First-principles data

Formula	Case	Method	Remark	Work function [eV]
ZrSSe	atomically thin sheet, fixed TiSSe cell	GGA-PBEsol	doubtful	5.49
HfZrSe3Te	sheet, -0.5% biaxial strain in its plane	RPBE	doubtful	4.78
V2CO2	sheet	rSCAN	-	6.81
TaWSe4	atomically thin sheet, uniaxial ε = +1.2% along the shortest lattice translation	GGA-PBE	-	5.30
VS2	sheet, on the lattice of TaS2	GGA-PBEsol	-	6.05
ZrSnTe4	atomically thin sheet	GGA-PBE	-	5.15
MgSiS3	atomically thin sheet	HSE	doubtful: this k-mesh is coarse for a metal	4.69
MoSnS4	atomically thin sheet	HSE	doubtful: this k-mesh is coarse for a metal	5.91
WAsBr	atomically thin sheet, isotropic in-plane strain of +1%	rev-vdW-DF2	-	4.50
SnHgSeTe	atomically thin sheet	WC	doubtful	4.67
vanadium ditelluride	atomically thin sheet	GGA-PBE	-	4.57
HfVS4	sheet, +0.8% uniaxial strain in its plane, at right angles to a shortest lattice vector	GGA-PBEsol	-	5.78
titanium diselenide	atomically thin sheet	GGA-PBE	-	5.35
SnSeTe	atomically thin sheet	PW91	doubtful	5.09
TiVS4	atomically thin sheet	GGA-PBE	-	5.56
niobium diselenide	atomically thin sheet	GGA-PBEsol	-	5.58